Relaxed structures from a DFT study of the reaction N2H4(g) → N2H3* + H* (dissociative adsorption; N2H3 goes to the Al atom and H to the N atom) at two bonded surface atoms (bare Al and bare N) on clean AlN(11-20)

They can include metastable forms, forms that only their symmetry keeps from distorting, and reference structures, such as a clean host or a free molecule. Many lattices were held, and may come from another functional. Learned potentials proposed many of the starting structures, and made any amorphous part.

A slab (40 Al, 20 H and 42 N atoms), relaxed in r2SCAN+rVV10 with the first 32 atoms held:
102
Lattice="10.7519 0 0 0 9.9456 0 0 0 22.5" pbc="T T F"
H 3.729 1.994 6
H 9.105 1.994 6
H 1.647 4.48 6
H 7.022 4.48 6
H 3.729 6.966 6
H 9.105 6.966 6
H 1.647 9.453 6
H 7.022 9.453 6
H 1.376 2.213 6.469
H 6.752 2.213 6.469
H 4 4.699 6.469
H 9.376 4.699 6.469
H 1.376 7.186 6.469
H 6.752 7.186 6.469
H 4 9.672 6.469
H 9.376 9.672 6.469
Al 0.896 0 7.3
Al 6.272 0 7.3
N 0.896 1.898 7.3
N 6.272 1.898 7.3
Al 4.48 2.486 7.3
Al 9.856 2.486 7.3
N 4.48 4.385 7.3
N 9.856 4.385 7.3
Al 0.896 4.973 7.3
Al 6.272 4.973 7.3
N 0.896 6.871 7.3
N 6.272 6.871 7.3
Al 4.48 7.459 7.3
Al 9.856 7.459 7.3
N 4.48 9.357 7.3
N 9.856 9.357 7.3
Al 3.562 0.03 8.847
Al 8.935 0.022 8.842
Al 1.821 2.511 8.848
Al 7.192 2.515 8.84
Al 3.561 4.994 8.834
Al 8.925 4.995 8.844
Al 1.815 7.485 8.844
Al 7.189 7.477 8.847
N 3.602 1.916 8.878
N 8.976 1.91 8.859
N 1.775 4.401 8.862
N 7.145 4.401 8.875
N 3.596 6.885 8.861
N 8.973 6.882 8.861
N 1.781 9.373 8.863
N 7.155 9.365 8.855
Al 0.888 0.023 10.392
Al 6.268 0.016 10.384
N 0.924 1.921 10.403
N 6.292 1.913 10.375
Al 4.497 2.492 10.432
Al 9.875 2.501 10.386
N 4.462 4.393 10.381
N 9.825 4.4 10.394
Al 0.861 4.994 10.38
Al 6.257 4.985 10.433
N 0.906 6.894 10.392
N 6.276 6.881 10.386
Al 4.494 7.493 10.383
Al 9.861 7.475 10.391
N 4.465 9.392 10.401
N 9.848 9.374 10.388
N 8.975 1.894 11.94
N 1.767 4.398 11.944
Al 3.529 5.018 11.877
N 3.574 6.894 11.939
N 7.18 9.314 11.92
Al 3.575 0.03 12.015
N 3.616 1.929 12.045
Al 1.823 2.499 12.012
Al 7.192 2.491 11.964
N 7.123 4.383 12.011
Al 8.908 4.962 11.997
N 8.964 6.858 11.956
Al 7.172 7.42 11.994
Al 1.799 7.485 11.991
N 1.79 9.378 11.965
Al 8.941 9.943 11.98
Al 0.726 0.122 13.31
Al 6.133 0.055 13.265
Al 10.003 2.594 13.306
Al 0.696 5.093 13.281
Al 4.664 7.565 13.285
Al 10.005 7.569 13.308
N 6.315 1.801 13.391
N 4.409 4.406 13.37
N 0.894 1.889 13.5
Al 4.688 2.565 13.503
N 9.831 4.359 13.489
N 6.27 6.826 13.488
N 0.893 6.853 13.484
N 4.482 9.327 13.492
N 9.848 9.337 13.48
Al 6.219 5.01 13.598
H 3.976 4.722 14.239
N 6.192 4.196 15.293
N 5.308 3.042 15.498
H 5.881 2.215 15.665
H 6.987 4.097 15.913
H 4.733 3.213 16.322

A slab (40 Al, 20 H and 42 N atoms), relaxed in r2SCAN+rVV10 with the first 32 atoms held:
102
Lattice="10.7519 0 0 0 9.9456 0 0 0 22.5" pbc="T T F"
H 3.729 1.994 6
H 9.105 1.994 6
H 1.647 4.48 6
H 7.022 4.48 6
H 3.729 6.966 6
H 9.105 6.966 6
H 1.647 9.453 6
H 7.022 9.453 6
H 1.376 2.213 6.469
H 6.752 2.213 6.469
H 4 4.699 6.469
H 9.376 4.699 6.469
H 1.376 7.186 6.469
H 6.752 7.186 6.469
H 4 9.672 6.469
H 9.376 9.672 6.469
Al 0.896 0 7.3
Al 6.272 0 7.3
N 0.896 1.898 7.3
N 6.272 1.898 7.3
Al 4.48 2.486 7.3
Al 9.856 2.486 7.3
N 4.48 4.385 7.3
N 9.856 4.385 7.3
Al 0.896 4.973 7.3
Al 6.272 4.973 7.3
N 0.896 6.871 7.3
N 6.272 6.871 7.3
Al 4.48 7.459 7.3
Al 9.856 7.459 7.3
N 4.48 9.357 7.3
N 9.856 9.357 7.3
Al 3.555 0.023 8.845
Al 8.935 0.029 8.844
Al 7.19 2.513 8.839
Al 3.568 4.994 8.849
Al 8.938 4.995 8.837
Al 1.82 7.484 8.846
Al 7.193 7.477 8.846
N 3.59 1.909 8.861
N 8.972 1.916 8.869
Al 1.81 2.512 8.851
N 1.786 4.4 8.859
N 7.154 4.4 8.864
N 3.601 6.884 8.864
N 8.978 6.885 8.86
N 1.774 9.373 8.867
N 7.154 9.365 8.857
Al 0.883 0.031 10.397
Al 6.251 0 10.379
N 0.908 1.926 10.405
N 6.262 1.9 10.374
Al 4.468 2.498 10.396
Al 9.865 2.505 10.415
N 4.473 4.394 10.397
N 9.867 4.405 10.367
Al 0.908 4.997 10.391
Al 6.265 4.985 10.411
N 0.922 6.9 10.401
N 6.287 6.884 10.395
Al 4.494 7.47 10.397
Al 9.877 7.491 10.38
N 4.452 9.372 10.4
N 9.841 9.388 10.393
Al 7.171 2.485 11.927
N 7.196 4.373 11.939
Al 8.969 5 11.922
N 8.975 6.889 11.934
N 7.162 9.339 11.938
Al 8.933 0.019 11.989
N 3.554 1.894 11.976
N 8.945 1.917 11.971
Al 1.756 2.507 12.031
N 1.826 4.4 11.959
Al 3.622 4.973 12.016
N 3.599 6.867 11.963
Al 7.186 7.434 11.999
Al 1.825 7.488 12.001
N 1.766 9.387 11.981
Al 3.553 9.939 12.008
Al 6.09 0.05 13.271
Al 0.686 0.158 13.323
Al 4.62 2.592 13.304
Al 0.781 5.129 13.282
Al 4.68 7.506 13.32
Al 10.029 7.58 13.29
N 6.248 1.825 13.445
N 9.892 4.47 13.428
N 0.789 1.932 13.514
Al 9.848 2.648 13.468
N 4.553 4.355 13.499
Al 6.282 4.968 13.48
N 6.319 6.794 13.507
N 0.924 6.892 13.499
N 4.472 9.281 13.485
N 9.82 9.342 13.496
H 7.4 2.251 14.494
H 8.601 4.713 14.506
N 8.23 2.826 14.876
N 7.72 4.217 14.872
H 8.443 2.563 15.836
H 7.519 4.495 15.83

A slab (40 Al, 20 H and 42 N atoms), relaxed in r2SCAN+rVV10 with the first 32 atoms held:
102
Lattice="10.7519 0 0 0 9.9456 0 0 0 22.5" pbc="T T F"
H 3.729 1.994 6
H 9.105 1.994 6
H 1.647 4.48 6
H 7.022 4.48 6
H 3.729 6.966 6
H 9.105 6.966 6
H 1.647 9.453 6
H 7.022 9.453 6
H 1.376 2.213 6.469
H 6.752 2.213 6.469
H 4 4.699 6.469
H 9.376 4.699 6.469
H 1.376 7.186 6.469
H 6.752 7.186 6.469
H 4 9.672 6.469
H 9.376 9.672 6.469
Al 0.896 0 7.3
Al 6.272 0 7.3
N 0.896 1.898 7.3
N 6.272 1.898 7.3
Al 4.48 2.486 7.3
Al 9.856 2.486 7.3
N 4.48 4.385 7.3
N 9.856 4.385 7.3
Al 0.896 4.973 7.3
Al 6.272 4.973 7.3
N 0.896 6.871 7.3
N 6.272 6.871 7.3
Al 4.48 7.459 7.3
Al 9.856 7.459 7.3
N 4.48 9.357 7.3
N 9.856 9.357 7.3
Al 3.56 0.023 8.844
Al 8.934 0.024 8.843
Al 1.818 2.511 8.843
Al 7.19 2.515 8.845
Al 3.564 4.997 8.849
Al 8.933 4.996 8.845
Al 1.817 7.483 8.844
Al 7.189 7.479 8.847
N 3.598 1.911 8.862
N 8.973 1.912 8.862
N 1.78 4.399 8.862
N 7.15 4.401 8.871
N 3.598 6.885 8.861
N 8.974 6.884 8.862
N 1.778 9.371 8.862
N 7.154 9.369 8.86
Al 0.884 0.019 10.39
Al 6.26 0.016 10.388
N 0.912 1.919 10.393
N 6.285 1.916 10.392
Al 4.492 2.508 10.391
Al 9.87 2.504 10.386
N 4.465 4.403 10.395
N 9.849 4.403 10.395
Al 0.893 4.994 10.393
Al 6.261 4.99 10.423
N 0.91 6.892 10.393
N 6.286 6.89 10.391
Al 4.492 7.473 10.393
Al 9.867 7.479 10.389
N 4.464 9.375 10.391
N 9.841 9.378 10.392
N 7.167 9.358 11.949
Al 3.567 0.004 11.989
Al 8.94 0.009 11.987
N 3.59 1.9 11.955
N 8.962 1.906 11.954
Al 1.816 2.498 11.989
Al 7.179 2.506 11.982
N 1.794 4.393 11.963
N 7.165 4.394 11.976
Al 3.596 4.979 12.012
Al 8.936 4.978 11.974
N 3.583 6.874 11.955
N 8.964 6.874 11.958
Al 1.81 7.465 11.991
Al 7.171 7.454 11.997
N 1.785 9.361 11.956
Al 0.739 0.115 13.309
Al 6.103 0.087 13.3
Al 4.636 2.604 13.312
Al 10.026 2.591 13.295
Al 0.74 5.085 13.312
Al 4.645 7.559 13.306
Al 10.018 7.585 13.297
N 0.905 1.883 13.482
N 6.273 1.858 13.477
N 4.501 4.366 13.49
N 9.845 4.364 13.504
Al 6.199 5.042 13.495
N 0.891 6.852 13.484
N 6.274 6.861 13.483
N 4.465 9.33 13.481
N 9.852 9.35 13.484
H 8.328 4.735 14.662
H 7.007 2.674 15.095
N 7.365 4.634 15.059
H 7.207 5.397 15.714
N 7.261 3.39 15.792
H 8.179 3.17 16.174

A slab (40 Al, 20 H and 42 N atoms), relaxed in r2SCAN+rVV10 with the first 32 atoms held:
102
Lattice="10.7519 0 0 0 9.9456 0 0 0 22.5" pbc="T T F"
H 3.729 1.994 6
H 9.105 1.994 6
H 1.647 4.48 6
H 7.022 4.48 6
H 3.729 6.966 6
H 9.105 6.966 6
H 1.647 9.453 6
H 7.022 9.453 6
H 1.376 2.213 6.469
H 6.752 2.213 6.469
H 4 4.699 6.469
H 9.376 4.699 6.469
H 1.376 7.186 6.469
H 6.752 7.186 6.469
H 4 9.672 6.469
H 9.376 9.672 6.469
Al 0.896 0 7.3
Al 6.272 0 7.3
N 0.896 1.898 7.3
N 6.272 1.898 7.3
Al 4.48 2.486 7.3
Al 9.856 2.486 7.3
N 4.48 4.385 7.3
N 9.856 4.385 7.3
Al 0.896 4.973 7.3
Al 6.272 4.973 7.3
N 0.896 6.871 7.3
N 6.272 6.871 7.3
Al 4.48 7.459 7.3
Al 9.856 7.459 7.3
N 4.48 9.357 7.3
N 9.856 9.357 7.3
Al 3.552 0.024 8.841
Al 8.936 0.029 8.846
Al 7.194 2.512 8.838
Al 3.566 4.993 8.847
Al 8.938 4.995 8.837
Al 1.815 7.484 8.848
Al 7.197 7.478 8.844
N 3.587 1.911 8.858
N 8.974 1.915 8.87
Al 1.804 2.513 8.853
N 1.787 4.402 8.863
N 7.152 4.399 8.861
N 3.6 6.882 8.867
N 8.978 6.885 8.859
N 1.773 9.373 8.868
N 7.155 9.364 8.855
Al 0.878 0.034 10.4
N 0.904 1.929 10.405
N 6.265 1.896 10.37
Al 4.475 2.488 10.384
Al 9.858 2.505 10.429
N 4.483 4.387 10.407
N 9.859 4.404 10.361
Al 0.896 4.995 10.393
Al 6.276 4.99 10.411
N 0.921 6.9 10.405
N 6.285 6.886 10.389
Al 4.5 7.479 10.389
Al 9.87 7.49 10.388
N 4.452 9.377 10.397
N 9.841 9.387 10.393
Al 6.258 9.943 10.38
Al 7.186 2.485 11.927
N 7.173 4.366 11.93
Al 8.964 4.989 11.94
N 8.969 6.883 11.935
N 7.166 9.325 11.936
Al 3.549 0.001 11.997
Al 8.938 0.015 11.999
N 3.54 1.908 11.964
N 8.95 1.912 11.985
Al 1.729 2.509 12.039
N 1.85 4.404 11.958
Al 3.611 5.001 11.953
N 3.603 6.875 11.967
Al 7.184 7.419 12.004
Al 1.82 7.502 12.003
N 1.766 9.398 11.982
Al 6.112 0.051 13.269
Al 0.675 0.162 13.335
Al 4.622 2.505 13.29
Al 0.779 5.14 13.264
Al 4.696 7.544 13.301
Al 10.026 7.55 13.309
N 6.246 1.822 13.415
N 9.924 4.478 13.385
N 0.776 1.937 13.526
Al 9.812 2.686 13.527
N 4.561 4.33 13.523
N 6.29 6.767 13.499
N 0.946 6.897 13.503
N 4.477 9.311 13.476
N 9.823 9.317 13.493
Al 6.46 4.933 13.589
H 4.104 4.65 14.379
H 7.492 2.241 14.61
N 8.248 2.887 14.911
N 7.53 4.19 14.968
H 8.284 4.86 15.112
H 8.47 2.65 15.877
